| Crystal | Space group | Functional | Remark | Ca₂SCl₂–Sr₂SCl₂ mixing energy (R3̄m endmembers as reference) [meV per atom] |
|---|---|---|---|---|
| ordered Sr₁.₅Ca₀.₅SCl₂ | Pm | LDA (VWN) | doubtful: it includes the strain energy of another functional's geometry | 6.141 |